At the vdW-DF3-opt2 level, LaGa [Pm-3m, No. 221] shows an atomic volume of 26.2 Å³/atom.